Simulation summary

1. CuBe2AlTe4 in #31: HSE06 with spin-orbit coupling excess of the least direct gap over the band gap by HSE06 with spin-orbit coupling 0.32 eV, narrowing of HSE06's band gap by spin-orbit coupling 0.23 eV
2. ZrCrGe in #62: r2SCAN density 6.93 g/cm³, energy above competing phases 23 meV/atom, cohesive energy 4.93 eV/atom, states at Fermi level 0.60 per eV per atom
3. BaYS2(10-17) surface in #166: r2SCAN work function 1.93 eV
4. Fe2Co(213) surface in #123: r2SCAN surface energy 2.89 J/m2
5. CsSm2AgSe4 in #63: r2SCAN shear modulus 23 GPa, Young's modulus 58 GPa
6. Cd2Zn3O5 in Pna21, (150) surface: r2SCAN surface energy 1.01 J/m2
7. Co6O7(OH)5 in #11: r2SCAN density 5.35 g/cm³, energy above competing phases -7 meV/atom, cohesive energy 4.45 eV/atom
8. PbSc7In7SnF48 in #1: r2SCAN0 density 3.87 g/cm³
9. NaScSnO4 in #14: r2SCAN volume 11.9 Å³/atom
10. BaIn2SiSe2S4(110) surface in #43: band alignment (HSE06, as a correction to r2SCAN+rVV10) (remark: a learned potential puts a cut that couldn't be used 0.06 J/m² lower) margin for making hydrogen at pH 7 by HSE06 0.63 eV, margin for making oxygen at pH 7 by HSE06 1.62 eV, limiting margin for splitting neutral water by HSE06 at the most stable face 0.63 eV
11. ordered In0.25Ga0.75Te(11-20) surface in #160: r2SCAN+rVV10 surface energy 0.72 J/m2
12. Ba7SrPb6Ti2O24 in #146: HSE06 energy of formation -2.06 eV/atom
13. Rb11Hg(COS)(OCN)11 in P1: r2SCANh volume 18.9 Å³/atom
14. CuScHf3Ge4Se12 in #4: r2SCAN+D4 volume 25.2 Å³/atom
15. Ni3InSn4Sb in P3m1: r2SCAN energy of formation -0.14 eV/atom
16. Y(BF4)3 in #152: r2SCAN energy of formation -3.34 eV/atom
17. RbLa2Au4 in #139: r2SCAN density 9.69 g/cm³, cohesive energy 3.89 eV/atom, states at Fermi level 0.478 per eV per atom
18. Na11Zr24N36 in #8: r2SCAN energy of formation -1.53 eV/atom
19. InAs3O6 in #2, Ge_As: derived from HSE06, and from the study of a defect (r2SCAN+rVV10, against HSE06's band edges) distance of the dopant's acceptor level from the nearer band edge 2.05 eV
20. YAgSn2 in P4/mmm: r2SCAN volume 23.5 Å³/atom
21. hexagonal CaAl2O4, site: Ca1: r2SCAN+U, at the ground state's structure estimated depth of Ce³⁺'s 5d level below the conduction band 0.45 eV
22. Sc3AsS3 in #214: r2SCAN energy above competing phases 15 meV/atom
23. Zr4Si5Se3 in P4mm: PBEsol energy of formation -0.98 eV/atom
24. rutile CrO2, face: (0 0 1): PBEsol (remark: with most of the surface rearranged) mean surface energy of the equilibrium shape 1.04 J/m², share of the equilibrium shape on its main form of face 38 %, flatness of the equilibrium shape 1, elongation of the equilibrium shape 1.35, sphericity of the equilibrium shape 0.92, formation energy of a 5 nm particle -1.892 eV per atom